| compound | symmetry | theory | result |
|---|---|---|---|
| orthorhombic perovskite NiTbO3 | - | PBE+U | lattice constant a 5.610 Å; lattice constant b 7.520 Å; lattice constant c 5.232 Å |
| ordered Hf0.5Zr0.5C | P4/mmm, no. 123 | PBEsol | volume 12.5 Å³/atom |